Calculated properties

formula  symmetry  system  method  remark  result
Nb2FeTe6  C2/m  -  rVV10  -  mean separation ⟨d⟩ between tellurium and its 3 closest neighbors 2.829 angstrom
ZrHf4N4  I4/m  substitutional tungsten on the hafnium site (W_Hf), 1/16 substitution  r2SCAN  -  lattice constant a 7.171 angstrom; unit-cell parameter c 4.499 angstrom; mean dopant–neighbour distance over the 5 closest atoms 2.266 angstrom; change in average atomic volume -0.982 %
PdRhScMg(110) surface  F-43m  4.5 Å thick film  r2SCAN  doubtful  E_vac − E_F 3.92 eV
Co8NbMg3  P3m1  substitutional cadmium on the magnesium site (Cd_Mg) (next to 12 Co, 3 Mg and 1 Nb), 1/9 substitution  PBEsol  -  substitutional energy 0.39 eV
SnZn5Y6  Immm  neutral yttrium-site vacancy (V_Y) (next to 2 Sn, 6 Y and 6 Zn), 24-atom supercell  HSE06  -  electronic density of states near the Fermi level (within about 0.4 eV) 0.587 states/eV per atom
MgCd4SeTe4  Cm  (010) surface, 6.8 Å film  HSE06  -  calculated energy band gap 2.43 eV
AgCa2N(110) surface  Cmcm  10.4 Å thick film  MS0  doubtful: it includes the strain energy of another functional's geometry  surface energy σ 1.08 J m⁻²
W2NbSe6  Cm  -  r²SCAN+D3(BJ)  -  electronic density of states near the Fermi level (within about 0.4 eV) 0.358 states/eV per atom
Hf3Ba3As5P  Cm  -  HSE06  -  calculated energy band gap 0.00 eV
CuY2As2  P63/mmc  -  r2SCAN  -  cell volume per atom 21.0 Å³/atom
CsCl-type InPd  -  substitutional scandium on the indium site (Sc_In), 1/16 substitution  WC  -  electronic density of states near the Fermi level (within about 0.4 eV) 0.388 states/eV per atom
Cr3N  P312  neutral Cr vacancy, 24-atom cell  r²SCAN+rVV10  -  electronic density of states near the Fermi level (within about 0.4 eV) 0.934 states/eV per atom
Si2Te2I  P-1  sheet, 2 layers  mTASK  -  VBM depth below vacuum 5.02 eV
alpha-Ta2C  -  substitutional gallium on the tantalum site (Ga_Ta), 1/18 substitution  r2SCAN  -  lattice constant a 3.105 angstrom; unit-cell parameter c 4.945 angstrom; mean dopant–neighbour distance over the 3 closest atoms 2.414 angstrom; change in average atomic volume -0.241 %
Ge2Si  C2  neutral germanium-site vacancy (V_Ge) (site 4 of 4), 24-atom supercell  r2SCAN  -  mean outward relaxation of the nearest neighbours around the defect 0.192 angstrom; maximum host-atom displacement 0.759 angstrom
Al3Cu2Ba  P6/mmm  neutral aluminum self-interstitial (Al_i), pure-element reservoirs, 36-atom supercell  HSE06  doubtful: it includes the strain energy of another functional's geometry  ΔE_f 1.80 eV
CoGe  Pnma  -  PBEsol+DMFT  -  largest local d moment surviving at long times in the paramagnet 0.213 Bohr magnetons; maximum short-time (τ = 0) d-shell moment 1.377 Bohr magnetons; quasiparticle mass enhancement 1.440
tetragonal Cr2NiO4  -  substitutional lithium on the nickel site (Li_Ni), 1/4 substitution  r2SCAN  doubtful: it includes the strain energy of another functional's geometry  substitutional energy -3.74 eV
TiNb10  C2/m  -  r²SCAN+rVV10  -  electronic density of states near the Fermi level (within about 0.4 eV) 1.399 states/eV per atom
GeI2  P63mc  two-dimensional (2D) nanosheet, number of layers: 2  HSE06  -  E_vac − E_CBM 3.52 eV
Cu6Pd6La  C2/m  neutral palladium-site vacancy (V_Pd) (site 2 of 3), pure-element reservoirs, 26-atom supercell  PET-OMAD-S (machine-learned potential)  -  ΔE_f 1.32 eV
Co5Ru3Si8  R3  neutral ruthenium-on-cobalt antisite (Ru_Co) (next to 7 Si), 32-atom supercell  r2SCAN  -  mean outward relaxation of the nearest neighbours around the defect 0.035 angstrom; maximum host-atom displacement 0.076 angstrom
arsenopyrite-type RhP2  P21/c  -  LDA  -  formation energy per atom -0.77 eV per atom
Ag3SbSe3  R-3  substitutional bismuth on the antimony site (Bi_Sb), 1/4 substitution  SCAN+rVV10  doubtful: it includes the strain energy of another functional's geometry  substitutional energy -0.20 eV